First-principles data

| formula | case | functional | remark | result |
|---|---|---|---|---|
| Se atom replacing the N of an N dangling bond backed by two Si, near the Si3N4 interface on polar Al0.25Ga0.75N faces | Al0.25Ga0.75N(000-1)/a-Si3N4, N face, interface 2, distance 1.8 Å into a-Si3N4 | r2SCAN | one site in one model; shallow levels aren't counted | stable charge with the Fermi level at the VBM of Al0.25Ga0.75N 2 e; stable charge with the Fermi level at the CBM of Al0.25Ga0.75N 0.00 e |
| N vacancy with added H near the interface of SiO2 on the polar faces of Al0.25Ga0.75N | in Al0.25Ga0.75N, 1.3 Å from the metal-polar Al0.25Ga0.75N(0001)/SiO2 interface (no. 1) | TASK | one site in one model; shallow levels aren't counted; the passivant doesn't stay bonded at the defect; includes a wider rearrangement of the stack; the defect moves or rebonds away from this site; its depth differs with its charge | stable charge with the Fermi level at the VBM of Al0.25Ga0.75N 4 e |
| •N≡Al3 dangling bond with an added F, near the interface of Al2O3 on Al0.25Ga0.75N(0001) | 1.3 Å into the Al0.25Ga0.75N from its (000-1) nitrogen-face interface with Al2O3 (interface 2) | HSE06 | one site in one model; shallow levels aren't counted; a lower structure may be missing; the passivant doesn't stay bonded at the defect; the defect moves or rebonds away from this site | stable charge with the Fermi level at the VBM of Al0.25Ga0.75N 0.00 e; stable charge with the Fermi level at the CBM of Al0.25Ga0.75N -2 e |